Simulation summary

Mo$_{2}$AlRh in P4/mmm was studied in HSE (remark: doubtful: it includes the strain energy of another functional's geometry), where its formation enthalpy equals -0.30 eV per atom. Within PET-OMAD-S (machine-learned potential), CaMg$_{2}$P$_{2}$ in P$\bar{3}$m1 is found to have a compression modulus of 56 GPa. Within HSE06+D3(BJ), SnSTe in P6$_{3}$mc (uniaxial strain ∥ [1$\bar{1}$00]: +1%) is found to have a calculated bandgap of 0.00 eV. Within r²SCAN, BaCaGeBi in Pmmm is found to have a DOS within ~0.2 eV of E$_{F}$ of 0.467 states/eV per atom and an average v$_{F}$ of 7.825 10⁵ m/s. Within r2SCANh+SOC, In$_{2}$Al$_{3}$Sb$_{5}$ in R3m is found to have a calculated bandgap of 1.21 eV. Within r2SCAN+SOC, HfAu$_{4}$ in I4/m is found to have a cell volume per atom of 17.7 Å^3/atom. Ba$_{3}$Sr$_{2}$SnS$_{6}$ in C2 was studied in GGA-PBEsol, where its static dielectric constant κ equals 24.6. Na$_{2}$AlF$_{5}$ in P4/mmm was studied in HSE, where its formation enthalpy equals -3.26 eV per atom. Within r2SCAN+D3(BJ), Hf$_{2}$Sn$_{3}$S$_{4}$Se$_{6}$ in P3m1 is found to have a formation enthalpy of -0.97 eV per atom. Within r2SCAN+rVV10, Sn$_{3}$GeSe$_{4}$ in Cm is found to have a direction-averaged hole mass m$_{h}$ (harmonic mean) of 1.033 m_0, a highest phonon frequency at q = 0 for the cell used in the calculation of 232.9 cm⁻¹ and a ΔE$_{mix}$ vs. I4/m GeSe and I4/m SnSe of 5.745 meV atom⁻¹. Within GGA-PBEsol, Pt$_{2}$Pd in I4/mmm is found to have a resistivity ρ at 300 K of 9.0 μΩ·cm. V$_{2}$B$_{3}$ in Cmcm (uniaxial strain ∥ [100]: +2%) was studied in PET-OMat-S (machine-learned potential), where its ΔE vs. the undeformed cell equals 4.374 meV atom⁻¹ and its tension-positive uniaxial stress equals 7.627 GPa.